{"compound": "beta-HfMo₂O₈", "system": "Se dopant on an O site (3-fold site), substitution level 1/32", "method": "optB88-vdW", "calculated largest energy gap near the Fermi level [eV]": 1.400, "calculated energy gap between occupied and unoccupied states [eV]": 1.400}
{"compound": "CdSiP₂", "space_group": "I4̄2d", "system": "Ti dopant on a Cd site, substitution level 1/10", "observed": "undoped CdSiP2 (chalcopyrite, I-42d): band gap 2.2 eV (0 K)", "method": "hybrid DFT (HSE06)", "calculated largest energy gap near the Fermi level [eV]": 1.363, "calculated energy gap between occupied and unoccupied states [eV]": 1.363, "net spin magnetization integrated over the cell [Bohr magnetons]": 2, "largest local spin magnetic moment μ_spin [Bohr magnetons]": 1.446}
{"compound": "K₂Li₂PbO₄", "space_group": "C2/m", "method": "DFT (r2SCAN)", "calculated largest energy gap near the Fermi level [eV]": 2.174, "calculated energy gap between occupied and unoccupied states [eV]": 2.174}
{"compound": "keatite (SiO₂)", "space_group": "P4₃2₁2", "system": "neutral O-site vacancy (site 1 of 3), 36 atoms per supercell", "observed": "undoped SiO2 (α-quartz, P3121): band gap 8.9 eV", "method": "hybrid DFT (HSE06)", "calculated largest energy gap near the Fermi level [eV]": 6.894, "calculated energy gap between occupied and unoccupied states [eV]": 6.894}